r2SCAN run on amorphous Ga-Zn oxide (Ga:Zn = 1:2), Zn atom (bonded to 4 O; 2.29 Å from the defect) at interstitial H (charge +1; as a hydroxyl; nearest metals Zn at 2.3 Å, Zn at 2.4 Å, Ga at 2.5 Å, Zn at 2.8 Å and Zn at 3.0 Å) (remark: not checked against measurements; a learned potential made the glass; without the cell's charged background, about 0.2 eV higher per unit of positive charge; with the core hole its sign may differ) finished: initial-state Zn 1s binding-energy shift (relative to its element's mean in the defect-free film) = -0.37 eV, initial-state Zn 1s binding-energy shift (relative to the same atom without the defect) = -0.03 eV
r2SCAN run on amorphous In-Ga-Zn-O (In:Ga:Zn = 2:1:3), Zn atom (with a share of the trapped electrons; neighbours O at 2.00, 2.02 and 2.03 Å; nearest metal In at 2.58 Å; 2.36 Å from the defect) at interstitial H (charge -1; as a hydroxyl; nearest metals Zn at 2.4 Å, Ga at 2.4 Å, Zn at 2.4 Å, Zn at 2.7 Å and Ga at 3.1 Å) (remark: not checked against measurements; a learned potential made the glass; it may ionize in a larger cell; metals trap two of the electrons, and in HSE06 such forms are almost never as stable as charge +1; without the cell's charged background, about 0.2 eV higher per unit of positive charge; with the core hole its sign may differ) finished: initial-state Zn 1s binding-energy shift (relative to its element's mean in the defect-free film) = 0.66 eV, initial-state Zn 1s binding-energy shift (relative to the same atom without the defect) = 0.74 eV
r2SCAN run on amorphous In-Zn oxide (In:Zn = 1:2), Zn atom (bonded to 4 O; to 5 O without the defect; 3.90 Å from the defect) at interstitial H (charge -1; as H on metal; nearest metals Zn at 1.6 Å, Zn at 1.8 Å, Zn at 2.5 Å, In at 2.9 Å and Zn at 3.3 Å) (remark: not checked against measurements; a learned potential made the glass; usually not the lowest form at this charge; without the cell's charged background, about 0.2 eV higher per unit of positive charge; with the core hole its sign may differ) finished: initial-state Zn 1s binding-energy shift (relative to its element's mean in the defect-free film) = -0.29 eV, initial-state Zn 1s binding-energy shift (relative to the same atom without the defect) = -0.07 eV
r2SCAN run on amorphous In-Ga-Zn-O (In:Ga:Zn = 2:1:2), Zn atom (bonded to 5 O; 3.39 Å from the defect) at an O vacancy holding one H (charge -1; as H on metal; the missing O was bonded to 1 In, 1 Ga and 1 Zn; nearest metals Ga at 1.5 Å, Zn at 1.9 Å, In at 2.0 Å, Zn at 3.4 Å and Zn at 3.7 Å) (remark: not checked against measurements; a learned potential made the glass; it may ionize in a larger cell; metals trap two of the electrons, and in HSE06 such forms are almost never as stable as charge +1; without the cell's charged background, about 0.2 eV higher per unit of positive charge; with the core hole its sign may differ) finished: initial-state Zn 1s binding-energy shift (relative to its element's mean in the defect-free film) = 0.03 eV, initial-state Zn 1s binding-energy shift (relative to the same atom without the defect) = 0.06 eV
r2SCAN run on amorphous In-Ga-Zn-O (In:Ga:Zn = 2:1:1), Zn atom (bonded to 4 O; to 5 O without the defect; 3.19 Å from the defect) at interstitial H (charge -1; as H on metal; nearest metals In at 1.8 Å, In at 1.9 Å, Zn at 2.7 Å, Zn at 3.0 Å and In at 3.2 Å) (remark: not checked against measurements; a learned potential made the glass; usually not the lowest form at this charge; without the cell's charged background, about 0.2 eV higher per unit of positive charge; with the core hole its sign may differ) finished: initial-state Zn 1s binding-energy shift (relative to its element's mean in the defect-free film) = -0.20 eV, initial-state Zn 1s binding-energy shift (relative to the same atom without the defect) = 0.21 eV
r2SCAN run on amorphous In-Ga-Zn oxide (In:Ga:Zn = 5:1:6), Zn atom (bonded to 4 O; 2.77 Å from the defect) at an O vacancy with one H 2.6 Å away (charge -1; as H on metal; the missing O was bonded to 2 In and 2 Zn; the metals nearest to the vacant site are In at 1.6 Å, In at 1.9 Å, Zn at 2.6 Å, Zn at 2.7 Å and Zn at 2.9 Å) (remark: not checked against measurements; a learned potential made the glass; it may ionize in a larger cell; metals trap two of the electrons, and in HSE06 such forms are almost never as stable as charge +1; without the cell's charged background, about 0.2 eV higher per unit of positive charge; with the core hole its sign may differ) finished: initial-state Zn 1s binding-energy shift (relative to its element's mean in the defect-free film) = -0.15 eV, initial-state Zn 1s binding-energy shift (relative to the same atom without the defect) = -0.09 eV
r2SCAN run on amorphous In-Zn oxide (In:Zn = 2:1), Zn atom (bonded to 4 O; 3.98 Å from the defect) at an O vacancy with one H 3.3 Å away (charge -1; as H on metal; the missing O was bonded to 3 In and 1 Zn; the metals nearest to the vacant site are In at 1.8 Å, In at 1.9 Å, In at 2.0 Å, In at 3.4 Å and In at 3.5 Å) (remark: not checked against measurements; a learned potential made the glass; metals trap two of the electrons, and in HSE06 such forms are almost never as stable as charge +1; without the cell's charged background, about 0.2 eV higher per unit of positive charge; with the core hole its sign may differ) finished: initial-state Zn 1s binding-energy shift (relative to its element's mean in the defect-free film) = 0.17 eV, initial-state Zn 1s binding-energy shift (relative to the same atom without the defect) = 0.15 eV
r2SCAN run on amorphous InGaZnO4 (cooled at 3 K/ps), Zn atom (bonded to 5 O; 2.98 Å from the defect) at interstitial H (charge +1; as a hydroxyl; nearest metals In at 2.6 Å, In at 2.6 Å, In at 2.6 Å, Zn at 2.7 Å and Zn at 3.0 Å) (remark: not checked against measurements; a learned potential made the glass; without the cell's charged background, about 0.2 eV higher per unit of positive charge; with the core hole its sign may differ) finished: initial-state Zn 1s binding-energy shift (relative to its element's mean in the defect-free film) = -0.10 eV, initial-state Zn 1s binding-energy shift (relative to the same atom without the defect) = 0.03 eV
r2SCAN run on amorphous In-Zn oxide (In:Zn = 1:1), Zn atom (bonded to 3 O and 1 H; to 4 O without the defect; 1.71 Å from the defect) at interstitial H (charge -1; as H on metal; nearest metals Zn at 1.7 Å, Zn at 1.7 Å, Zn at 2.1 Å, In at 3.4 Å and Zn at 3.5 Å) (remark: not checked against measurements; a learned potential made the glass; usually not the lowest form at this charge; includes a lasting rearrangement of the glass; without the cell's charged background, about 0.2 eV higher per unit of positive charge; with the core hole its sign may differ) finished: initial-state Zn 1s binding-energy shift (relative to its element's mean in the defect-free film) = 0.88 eV, initial-state Zn 1s binding-energy shift (relative to the same atom without the defect) = 0.48 eV
r2SCAN run on a-Ga-Zn-O (cation ratio Ga:Zn = 1:1), Zn atom (bonded to 4 O; 3.72 Å from the defect) at an O vacancy holding two H (charge 0; as two H on metals; the missing O was bonded to 2 Ga and 1 Zn; nearest metals Ga at 1.8 Å, Ga at 2.1 Å, Zn at 2.1 Å, Ga at 3.5 Å and Zn at 3.7 Å) (remark: not checked against measurements; a learned potential made the glass; with the core hole its sign may differ) finished: initial-state Zn 1s binding-energy shift (relative to its element's mean in the defect-free film) = 0.40 eV, initial-state Zn 1s binding-energy shift (relative to the same atom without the defect) = -0.09 eV
r2SCAN run on a-In-Zn-O (cation ratio In:Zn = 1:5), Zn atom (with a share of the trapped electrons; neighbours O at 1.91 and 1.99 Å; nearest metal Zn at 2.43 Å; 1.3 Å from the defect) at an O vacancy (charge 0; the missing O was bonded to 1 In and 3 Zn; nearest metals Zn at 1.3 Å, Zn at 1.5 Å, Zn at 2.1 Å, In at 2.6 Å and In at 3.4 Å) (remark: not checked against measurements; a learned potential made the glass; includes a lasting rearrangement of the glass; with the core hole its sign may differ) finished: initial-state Zn 1s binding-energy shift (relative to its element's mean in the defect-free film) = 1.19 eV, initial-state Zn 1s binding-energy shift (relative to the same atom without the defect) = 1.13 eV
r2SCAN run on amorphous In-Ga-Zn-O (In:Ga:Zn = 1:4:1), Zn atom (bonded to 4 O; 2.74 Å from the defect) at interstitial H (charge -1; as H on metal; nearest metals Ga at 1.6 Å, Zn at 2.7 Å, Ga at 3.1 Å, Ga at 3.2 Å and Zn at 3.3 Å) (remark: not checked against measurements; a learned potential made the glass; usually not the lowest form at this charge; without the cell's charged background, about 0.2 eV higher per unit of positive charge; with the core hole its sign may differ) finished: initial-state Zn 1s binding-energy shift (relative to its element's mean in the defect-free film) = -0.04 eV, initial-state Zn 1s binding-energy shift (relative to the same atom without the defect) = 0.02 eV
r2SCAN run on amorphous In-Ga-Zn-O (In:Ga:Zn = 1:1:4), Zn atom (bonded to 3 O; to 4 O without the defect; 1.79 Å from the defect) at an O vacancy holding one H (charge -1; as H on metal; the missing O was bonded to 1 In and 2 Zn; nearest metals Zn at 1.6 Å, Zn at 1.8 Å, In at 1.8 Å, In at 2.8 Å and Zn at 2.8 Å) (remark: not checked against measurements; a learned potential made the glass; metals trap two of the electrons, and in HSE06 such forms are almost never as stable as charge +1; without the cell's charged background, about 0.2 eV higher per unit of positive charge; with the core hole its sign may differ) finished: initial-state Zn 1s binding-energy shift (relative to its element's mean in the defect-free film) = 1.04 eV, initial-state Zn 1s binding-energy shift (relative to the same atom without the defect) = 0.89 eV
r2SCAN run on amorphous In-Ga-Zn-O (In:Ga:Zn = 3:1:2), Zn atom (bonded to 4 O and 1 H; to 6 O without the defect; 1.92 Å from the defect) at an O vacancy holding one H (charge -1; as H on metal; the missing O was bonded to 1 In and 3 Zn; nearest metals Zn at 1.7 Å, Zn at 1.9 Å, In at 2.0 Å, Zn at 2.1 Å and Zn at 3.3 Å) (remark: not checked against measurements; a learned potential made the glass; it may ionize in a larger cell; metals trap two of the electrons, and in HSE06 such forms are almost never as stable as charge +1; without the cell's charged background, about 0.2 eV higher per unit of positive charge; with the core hole its sign may differ) finished: initial-state Zn 1s binding-energy shift (relative to its element's mean in the defect-free film) = 0.29 eV, initial-state Zn 1s binding-energy shift (relative to the same atom without the defect) = 0.63 eV
r2SCAN run on amorphous In-Ga-Zn-O (In:Ga:Zn = 3:1:1), Zn atom (bonded to 5 O; 3.93 Å from the defect) at interstitial H (charge -1; as H on metal; nearest metals In at 1.8 Å, In at 2.3 Å, In at 2.7 Å, In at 3.0 Å and Ga at 3.2 Å) (remark: not checked against measurements; a learned potential made the glass; usually not the lowest form at this charge; without the cell's charged background, about 0.2 eV higher per unit of positive charge; with the core hole its sign may differ) finished: initial-state Zn 1s binding-energy shift (relative to its element's mean in the defect-free film) = 0.17 eV, initial-state Zn 1s binding-energy shift (relative to the same atom without the defect) = -0.12 eV
r2SCAN run on amorphous In-Ga-Zn-O (In:Ga:Zn = 1:3:6), Zn atom (with a share of the trapped electrons; neighbours O at 1.89, 2.04 and 2.14 Å; nearest metal Zn at 2.39 Å; 3.36 Å from the defect) at interstitial H (charge -1; as a hydroxyl; nearest metals Zn at 2.2 Å, Zn at 2.4 Å, Ga at 2.4 Å, Zn at 2.7 Å and Zn at 2.8 Å) (remark: not checked against measurements; a learned potential made the glass; metals trap two of the electrons, and in HSE06 such forms are almost never as stable as charge +1; includes a lasting rearrangement of the glass; without the cell's charged background, about 0.2 eV higher per unit of positive charge; with the core hole its sign may differ) finished: initial-state Zn 1s binding-energy shift (relative to its element's mean in the defect-free film) = 0.77 eV, initial-state Zn 1s binding-energy shift (relative to the same atom without the defect) = 0.41 eV
r2SCAN run on a-Ga-Zn-O (cation ratio Ga:Zn = 1:5), Zn atom (bonded to 4 O; to 3 O without the defect; 2.54 Å from the defect) at interstitial H (charge +1; as a hydroxyl; nearest metals Zn at 2.4 Å, Zn at 2.5 Å, Zn at 2.6 Å, Zn at 2.6 Å and Ga at 2.8 Å) (remark: not checked against measurements; a learned potential made the glass; without the cell's charged background, about 0.2 eV higher per unit of positive charge; with the core hole its sign may differ) finished: initial-state Zn 1s binding-energy shift (relative to its element's mean in the defect-free film) = -0.17 eV, initial-state Zn 1s binding-energy shift (relative to the same atom without the defect) = -0.30 eV
r2SCAN run on a-Ga-Zn-O (cation ratio Ga:Zn = 2:1), Zn atom (bonded to 3 O and 1 H; to 4 O without the defect; 1.90 Å from the defect) at interstitial H (charge -1; as H on metal; nearest metals Ga at 1.6 Å, Zn at 1.9 Å, Ga at 3.0 Å, Ga at 3.3 Å and Ga at 3.6 Å) (remark: not checked against measurements; a learned potential made the glass; usually not the lowest form at this charge; includes a lasting rearrangement of the glass; without the cell's charged background, about 0.2 eV higher per unit of positive charge; with the core hole its sign may differ) finished: initial-state Zn 1s binding-energy shift (relative to its element's mean in the defect-free film) = 0.44 eV, initial-state Zn 1s binding-energy shift (relative to the same atom without the defect) = 0.13 eV
r2SCAN run on a-In-Zn-O (cation ratio In:Zn = 1:3), Zn atom (bonded to 4 O; 2.41 Å from the defect) at interstitial H (charge -1; as H on metal; nearest metals Zn at 1.6 Å, In at 1.9 Å, Zn at 2.4 Å, Zn at 3.1 Å and Zn at 3.4 Å) (remark: not checked against measurements; a learned potential made the glass; usually not the lowest form at this charge; without the cell's charged background, about 0.2 eV higher per unit of positive charge; with the core hole its sign may differ) finished: initial-state Zn 1s binding-energy shift (relative to its element's mean in the defect-free film) = 0.03 eV, initial-state Zn 1s binding-energy shift (relative to the same atom without the defect) = 0.13 eV
r2SCAN run on amorphous In-Ga-Zn oxide (In:Ga:Zn = 1:2:1), Zn atom (bonded to 3 O; to 4 O without the defect; 3.84 Å from the defect) at an O vacancy (charge 0; the missing O was bonded to 1 In and 2 Ga; nearest metals Ga at 1.6 Å, Ga at 1.6 Å, In at 2.9 Å, Ga at 3.1 Å and Zn at 3.1 Å) (remark: not checked against measurements; a learned potential made the glass; with the core hole its sign may differ) finished: initial-state Zn 1s binding-energy shift (relative to its element's mean in the defect-free film) = 0.08 eV, initial-state Zn 1s binding-energy shift (relative to the same atom without the defect) = 0.09 eV
r2SCAN run on amorphous Ga-Zn oxide (Ga:Zn = 5:1), Zn atom (bonded to 3 O; to 4 O without the defect; 1.59 Å from the defect) at an O vacancy (charge 0; the missing O was bonded to 2 Ga and 1 Zn; nearest metals Zn at 1.6 Å, Ga at 1.7 Å, Ga at 1.7 Å, Ga at 3.2 Å and Ga at 3.7 Å) (remark: not checked against measurements; a learned potential made the glass; with the core hole its sign may differ) finished: initial-state Zn 1s binding-energy shift (relative to its element's mean in the defect-free film) = 1.01 eV, initial-state Zn 1s binding-energy shift (relative to the same atom without the defect) = 1.00 eV
r2SCAN run on amorphous In-Ga-Zn-O (In:Ga:Zn = 4:2:3), Zn atom (bonded to 4 O; 3.12 Å from the defect) at interstitial H (charge +1; as a hydroxyl; nearest metals In at 2.6 Å, In at 2.7 Å, In at 2.8 Å, In at 2.9 Å and Ga at 3.1 Å) (remark: not checked against measurements; a learned potential made the glass; without the cell's charged background, about 0.2 eV higher per unit of positive charge; with the core hole its sign may differ) finished: initial-state Zn 1s binding-energy shift (relative to its element's mean in the defect-free film) = 0.31 eV, initial-state Zn 1s binding-energy shift (relative to the same atom without the defect) = 0.18 eV